First-principles data

compound; space group; theory; remark; formation energy per atom [eV atom⁻¹]
Ag2 Ge1 S2 Te2 Zn1; Fmm2; LAK; doubtful: it includes the strain energy of another functional's geometry; -0.33